When Ba3LaO4(100) (No. 139) (13.4 Å thin film) is calculated with r2SCAN, the density of states N(E) averaged over approximately EF ± 0.2 eV is 0.309 states/eV per atom.
When the (010) surface of SnSeTe (Pnma) (4.0 Å film) is calculated with MS-B86bl, the work function is 5.14 eV.
When a C-for-N substitution (next to 1 Al and 3 Ga) in Ga3AlN2P2 (No. 156) (site fraction 1/8) is calculated with r2SCAN (remark: doubtful), the substitutional energy is 1.82 eV.
When a sheet of Li2TeI6 (R-3) (1 layer) is calculated with HSE12s, the computed electronic band gap is 2.81 eV.